Calculated properties

C5Si7 (P3m1), at 4.5 GPa
functional: GFN1-xTB (tight binding)
volume: 13 Å^3/atom

BiTaTe4 (P-6m2), -2.25% [11-20] uniaxial strain
functional: rev-vdW-DF2
volume: 30 Å^3/atom